Calculated properties

Calculations on the gas-phase abstraction Sc(Me-amd)3 + OH → Sc(CH3NC(CH2)NCH3)(Me-amd)2 + H2O (Me-amd: N,N'-dimethylacetamidinate) with ωB97M-V//ωB97X-D3(BJ) (remark: this method missed its lab check on activation energies) yield an activation enthalpy at 298 K (from separated reactants, doublet path) of -18.2 kJ/mol.

Calculations on a surface O atom (bonded to 2 Hf, and to Si of the adsorbate; 0.2 Å below the adsorbate-free surface's top heavy atom; one of 2 alike) beside intact adsorbed Si2Cl6 on pristine monoclinic HfO2(001) (surface concentration Γ = 0.95 nm⁻²) with PBEsol ΔSCF on r2SCAN+rVV10 geometries (remark: its lab check passed, but had no case like this; the surface is metastable, as it has a lower form; at best metastable, as a reacted form is lower) yield a core-level O 1s binding energy (from the vacuum level of the adsorbate-free surface, calibrated to one measured line) of 535.90 eV and a core-level O 1s binding-energy shift (relative to the substrate's own line) of -0.29 eV.

Calculations on an additional lanthanum atom in an amorphous Si-rich SiN:H matrix with 13 atomic percent hydrogen (total cell charge +3, mean over cells of the lowest-energy site) with r²SCAN (remark: this method missed its lab check; the glass is a bond-switching model) yield a distance from La to its nearest atom of 2.37 Å.

With HSE, we obtain for the point defect Cd(Ge) in diamond-cubic germanium (at the measured lattice, charge -1, spin 1/2, about Cs symmetry, nucleus: Ge with 4 Ge at 2.44 to 2.45 Å, 3.92 Å from the atom with the most spin) (remark: probably depends on the cell's size; sensitive to the k-mesh) a net spin on the atom (in its Voronoi cell) of 0.026 electrons, a net s spin on the atom (in its PAW sphere) of 0.001 electrons, a net p spin on the atom (in its PAW sphere) of 0.015 electrons and a net d spin on the atom (in its PAW sphere) of 0.001 electrons.

With GGA-PBEsol, we obtain for a supported Ti_3 cluster on hydroxylated α-Al2O3(0001) at a bridging-OH density of 15.3 nm⁻² (minimum-energy geometry found, adsorbate–surface reaction allowed) (remark: the same calculation in r2SCAN+rVV10 missed its lab check; it reacts with the surface, and a lower structure may well be missing) an energy per atom relative to the bulk metal of 0.06 eV.

Calculations on a Cl atom (in CH3Cl2Si; bonded to Si, and to Ti of the surface; one of 2 alike) of reacted SiMeCl3 (split into CH3Cl2Si (on Ti) and Cl (on Ti)) on clean TiN(100) (surface concentration Γ = 0.86 nm⁻²) with r2SCAN+rVV10 (remark: other products may be lower) yield a bond length Cl-Si of 2.23 Å, a bond length Cl-Ti (to the surface) of 2.66 Å and a height above the adsorbate-free surface's top heavy atom of 2.6 Å.

With DFT-LDA, we obtain for CaTiO3 (perovskite, 8 f.u. cell, 1 Nd in place of Ca, 1 Al in place of Ti) (one SQS realization, zero-stress geometry, s.g. P1, a ≤ b ≤ c in pseudocubic notation) (remark: not checked against measurements; the perovskite cell's tilts and polarity may come from its cation order; the cell is polar, so this may be a frozen ferroelectric's response; includes local shifts around the defects) an ionic polarization from formal charges of 2.7 μC/cm².

With r2SCAN+rVV10, we obtain for the reaction O-H* + SnCl4 → O-SnCl3* + HCl (first ligand exchange) on α-cristobalite SiO2(101) surface with 4.9 single silanol groups/nm² (computational cell spanning 1.63 nm^2) a change in the cell's outward dipole (after the step, with any gaseous product gone, from the surface before the step) of 0.28 e Å.

Calculations on interstitial He in Ta2N (P-31m) (another low site, He next to 4 Ta and 3 N, 1.44 Å from the nearest ideal Ta site) with PBEsol on rescaled r2SCAN geometries (remark: not checked against measurements) yield a relative energy (above r2SCAN's most stable site, which has He next to 3 Ta and 3 N; without zero-point energy) of 0.25 eV.

Calculations on the gas-phase protolysis Mo((CH3)3CN)2(N(CH3)2)2 + HI → Mo((CH3)3CN)2(N(CH3)2)I + HN(CH3)2 with ωB97X-D3(BJ) yield a Mo-N distance (reacting bond in the first reactant) of 1.96 Å, a Mo-N Mayer bond order (reacting bond in the first reactant) of 0.81, a Hirshfeld charge on the Mo in the first reactant of 0.76 e, a H-I distance (reacting bond in the second reactant) of 1.61 Å and a H-I Mayer bond order (reacting bond in the second reactant) of 0.99.

Calculations on rutile GeO2 (P42/mnm) containing 7.5×10²⁰ cm⁻³ substitutional Ti on Ge sites (2.08% site fraction) (neutral dopants in a periodic supercell, undoped r2SCAN lattice parameters, without SOC) with LAK on r2SCAN geometries (remark: not checked against measurements) yield a dopant scattering potential for electrons (rms matrix element times cell volume, between states 0.62 Å⁻¹ apart and 1.07 eV from the band edge) of 52 eV Å³.

With HSE06 on r2SCAN geometries, we obtain for an In atom (bonded to 6 O; 3.58 Å from the defect) at an O vacancy with one H 2.1 Å away (charge -1; as H on metal; the missing O was bonded to 1 Ga and 2 Zn; the metals nearest to the vacant site are Zn at 1.4 Å, Ga at 1.6 Å, Zn at 2.8 Å, Zn at 3.4 Å and Zn at 3.6 Å) in a-InGaZnO4 (remark: such values missed their lab check, which had only other elements; a learned potential made the glass; metals trap two of the electrons, and in HSE06 such forms are almost never as stable as charge +1) a quadrupole coupling C_Q of ¹¹⁵In of 195 MHz.

Calculations on an O atom (bonded to 2 Si at 1.62 to 1.63 Å with an angle of 132°; 2.6 Å from the defect's centre; 2.2 Å into the amorphous SiO2 from the SiO2/HfO2 interface nearest the channel's upper face) at an O vacancy (charge 0; 1.0 Å into the amorphous SiO2 from the SiO2/HfO2 interface nearest the channel's upper face) in a stack of HfO2 on Si(110) with an interfacial SiO2 layer with r2SCAN ΔSCF on HSE06 geometries (remark: atoms' shifts narrowly missed their lab check; one small model of the interface) yield a core-level O 1s binding-energy shift (relative to the mean line inside the amorphous SiO2 on the channel's upper face without the defect) of -0.12 eV.

With binary-encounter-Bethe (BEB) theory on G0W0 levels//ωB97X-D3(BJ), we obtain for gaseous CO (name: carbon monoxide) (remark: not checked against measurements) a total electron-impact ionization cross section at 200 eV of 2.39 Å², a total electron-impact ionization cross section at 500 eV of 1.51 Å² and a total electron-impact ionization cross section at 1000 eV of 0.940 Å².

Calculations on the ligand transfer F* + SiBr4 → Br* + SiFBr3, which hands Br to a top In atom (originally bonded to 6 F) on (01-12) facet of InF3 (in-plane supercell area: 1.17 nm2) with r2SCAN+rVV10 yield a length of the new Br-In bond in the product of 2.69 Å.

Calculations on interstitial Ti in ZrSiO4 (I41/amd) with HSE (remark: a lower state may be missing; this method missed its lab check on levels) yield a zero phonon line (hole capture at charge +2) of 3.36 eV, a relaxation energy (hole capture at charge +2) of 0.99 eV, a mean phonon energy (hole capture at charge +2) of 80 meV, a lower bound on the Huang Rhys factor (hole capture at charge +2) of 12.3, a classical barrier to nonradiative capture (hole capture at charge +2) of 1.43 eV and an emission peak if radiative (hole capture at charge +2) of 2.37 eV.

Calculations on the point defect Co(Hf) in HZO (No. 7) (polar orthorhombic phase, Hf and Zr in alternate (001) planes, charge 0, spin 5/2, about C1 symmetry, nucleus: Hf with 7 O at 2.01 to 2.35 Å, 3.97 Å from the atom with the most spin) with PBEsol on HSE06 geometries (remark: hardly checked against measurements for such a metal; a lower, rearranged state exists; the isotropic part lacks core polarization) yield an isotropic ¹⁷⁷Hf hyperfine coupling a of -1.11 MHz and an axial ¹⁷⁷Hf hyperfine coupling b (A∥ = a + 2b) of -0.14 MHz.

With r²SCAN, we obtain for an O atom (bonded to 2 Ga and 1 Zn; 3.70 Å from the defect) at interstitial H (charge -1; as a hydroxyl; nearest metals Zn at 2.6 Å, In at 2.6 Å, Ga at 2.6 Å, Zn at 2.6 Å and Ga at 2.7 Å) in amorphous multicomponent oxide with In, Ga and Zn cations in a mole ratio of 5:1:3 (remark: not checked against measurements; a learned potential made the glass; it may ionize in a larger cell; metals trap two of the electrons, and in HSE06 such forms are almost never as stable as charge +1; includes a lasting rearrangement of the glass; without the cell's charged background, about 0.2 eV higher per unit of positive charge; with the core hole its sign may differ) an initial-state O 1s binding-energy shift (relative to its element's mean in the defect-free film) of 0.71 eV and an initial-state O 1s binding-energy shift (relative to the same atom without the defect) of 0.00 eV.

With r2SCAN + defect scattering theory, we obtain for the (V(Al)–N(i)) defect complex in orthorhombic AlHf (No. 63) (in a hole beside the vacant site) (remark: not checked against measurements) a residual resistivity in the dilute limit (averaged over directions) of 30.8 μΩ cm per at.%, a residual resistivity in the dilute limit (along a) of 13.1 μΩ cm per at.%, a residual resistivity in the dilute limit (along b) of 42.7 μΩ cm per at.% and a residual resistivity in the dilute limit (along c) of 36.7 μΩ cm per at.%.

Calculations on Ni on Y's site in YAG (Y3Al5O12) (Ia-3d) with HSE yield a distance from the Ni atom to its nearest neighbour, O (charge -1) of 2.05 Å, a displacement of the Ni atom from the lattice site (charge -1) of 0.56 Å, a distance from the Ni atom to its nearest neighbour, O (charge -2) of 2.01 Å and a displacement of the Ni atom from the lattice site (charge -2) of 0.92 Å.

With r2SCAN+rVV10 on rev-vdW-DF2 geometries, we obtain for an ordered monolayer of the phosphonic acid C4H11O3P (R-PO(OH)2 → RPO3H* + H*, R = butyl, H* on a surface anion) on clean rutile GeO2 (110) surface (remark: this kind of calculation missed its lab check; sensitive to the slab's thickness; at one density or more, not every molecule is bonded to the surface; at one density or more, protons moved, so the layer isn't quite the equation's product; at one density or more, a proton has passed between the heads, so the equation gives their average form) a packing density with the lowest energy per molecule (out of 2.8, 3.74 and 4.2) of 2.80 molecules/nm².

With RPBE, we obtain for SiC (F-43m) (in shear on (001) along [110], other stresses relaxed) (remark: the same calculation in r2SCAN missed its lab check) an ideal shear strength (first peak of the true stress) of 45.0 GPa.

Calculations on vacancy-mediated migration of iridium in hexagonal niobium diboride (No. 191) (substitutional on the Nb site, paired with V_Nb) with RPBE on r2SCAN geometries (remark: not checked against measurements) yield a solute-vacancy binding energy (positive if they attract) of 0.20 eV.

Calculations on the gas-phase ligand-exchange reaction TaCl5 + GeH4 → TaHCl4 + GeH3Cl with ωB97X-D3(BJ) yield a Ta-H distance (new bond in the first product) of 1.73 Å, a Ta-H Mayer bond order (new bond in the first product) of 0.96, a Hirshfeld charge on the Ta in the first product of 0.58 e, a Ge-Cl distance (new bond in the second product) of 2.15 Å, a Ge-Cl Mayer bond order (new bond in the second product) of 1.01 and a Hirshfeld charge on the Ge in the second product of 0.33 e.

Calculations on W on the Cu site at the (112)[1-10] symmetric tilt grain boundary in θ-CuAl2 (1 solute atom per 0.83 nm²) with r²SCAN (remark: not checked against measurements; the fracture surfaces are metastable) yield a Rice-Wang change in the work of separation per solute atom (negative if embrittling) (solute left where the cleavage finds it) of 1.16 eV, a change in the work of separation per area (solute left where the cleavage finds it) of 0.22 J/m² and a free-surface segregation energy from a substitutional site in bulk CuAl2 (negative if bound) (solute left where the cleavage finds it) of 0.14 eV.

Calculations on the band of the N-H stretch of weakly hydrogen-bonded NH bonded to three Ga (one mode per cell) at the reacting site after the step N-H* + SiMe3(NMe2) → N-SiMe3* + HNMe2 on GaN(10-10), with one NH2 on each top Ga and one H on each top N (1.0 nm² cell) with GGA-PBEsol (remark: another conformer than in r2SCAN+rVV10; the product may have lower forms) yield a harmonic wavenumber of 3269 cm-1.

Calculations on the band of the Ge-Si stretch of SiH bonded to two Cl and Ge (one mode per cell) at the reacting site after the step SiH2Cl2(g) → SiHCl2* + H* (at two bonded surface atoms (bare Ge and bare Ge)) on Si(110) covered with hydrogen except at the reacting site (slab model with a cell area of 1.3 nm²) with rev-vdW-DF2 (remark: the product may have lower forms) yield a mean length of the stretching bonds of 2.415 Å.

Calculations on an O atom (bonded to 2 In and 2 Zn; 2.67 Å from the defect) at interstitial H (charge -1; as H on metal; nearest metals Zn at 1.6 Å, In at 2.0 Å, Zn at 2.4 Å, Zn at 2.6 Å and Zn at 3.2 Å) in amorphous multicomponent oxide with In, Ga and Zn cations in a mole ratio of 5:1:6 with HSE06 on r2SCAN geometries (remark: such values missed their lab check; a learned potential made the glass; usually not the lowest form at this charge; includes a lasting rearrangement of the glass) yield a quadrupole coupling C_Q of ¹⁷O of 1.88 MHz.

With r2SCAN on HSE06 geometries, we obtain for the (V(B)–S(N)) defect complex in c-boron nitride (charge -1, spin 1/2, about C3v symmetry, nucleus: B with 3 N at 1.54 to 1.57 Å and 1 S at 1.84 Å, 1.84 Å from the atom with the most spin, mean of 3 alike) a quadrupole coupling eQVzz/h of ¹¹B of -0.31 MHz and a net spin on the atom (in its Voronoi cell) of 0.012 electrons.

With ωB97X-D3(BJ), we obtain for the gas-phase ligand exchange MoO2(acac)2 + Al(CH3)2Cl → MoO2(acac)Cl + Al(acac)(CH3)2 (acac: acetylacetonate) an activation entropy at 298 K and 1 bar (from separated reactants, singlet path) of -199.3 J/(mol K) and a zero-point contribution to the activation enthalpy (from separated reactants, singlet path) of 6.5 kJ/mol.

With LAK on r2SCAN geometries, we obtain for an O atom (bonded to 1 In and 3 Zn at 1.98 to 2.13 Å) (the higher in coupling of 2 such) in amorphous In-Zn oxide (In:Zn = 1:5) (defect-free, quenched sample 6) (remark: such values missed their lab check; a learned potential made the glass) a quadrupole coupling C_Q of ¹⁷O of 3.06 MHz.

Calculations on Na on In's site in zinc-blende InP (F-43m) (charge -1, spin 1/2, about C3v symmetry, nucleus: In with 4 P at 2.55 to 2.56 Å, 4.52 Å from the atom with the most spin, mean of 3 alike) with DD-PBE0 on HSE06 geometries yield a net spin on the atom (in its Voronoi cell) of -0.001 electrons.